Simulation summary

Compound & Symmetry & Method & Remark & ΔE$_{f}$ [eV/atom] \\
\hline
Bi3 Cu3 Sn2 & P4mm & RPBE & doubtful: it includes the strain energy of another functional's geometry & 0.27 \\